Calculated properties

Calculations on ZnO (P63mc) with Br on 2.78% of the O sites (1.2×10²¹ cm⁻³) (periodic array of neutral dopants, at the undoped r2SCAN lattice, no spin-orbit coupling) with LAK on r2SCAN geometries (remark: the same calculation in HSE06 missed its lab check) yield an εF − εv of 2.662 eV, an absorption-edge blueshift of 1.335 eV, a m*e,opt of 0.468 m0 and a ħω_p of 1.86 eV.

With HSE06 on r2SCAN geometries, we obtain for tellurium-doped 3C-SiC (F-43m) with [Te_C] = 7.6×10²⁰ cm⁻³ (1.56% of that sublattice) (without spin-orbit coupling, periodic arrangement of neutral dopant atoms, undoped bulk r2SCAN cell dimensions) (remark: this method missed its lab check; the Fermi level is uncertain) an εF − εv of 2.552 eV.

Calculations on P42/mnm SnO2 with [H_O] = 1.7×10²¹ cm⁻³ (3.12% of O sites) (without spin-orbit coupling, periodic arrangement of neutral dopant atoms, undoped bulk r2SCAN cell dimensions) with HSE06 on r2SCAN geometries (remark: this method missed its lab check; the Fermi level is uncertain) yield an εF − εv of 4.245 eV and an absorption-edge blueshift of 1.654 eV.

With TASK on r2SCAN geometries, we obtain for ZnO (P63mc) with Hf on 2.78% of the Zn sites (1.2×10²¹ cm⁻³) (periodic array of neutral dopants, at the undoped r2SCAN lattice, no spin-orbit coupling) (remark: the same calculation in HSE06 missed its lab check) an εF − εv of 3.530 eV, an absorption-edge blueshift of 1.682 eV, a m*e,opt of 0.548 m0 and a ħω_p of 2.43 eV.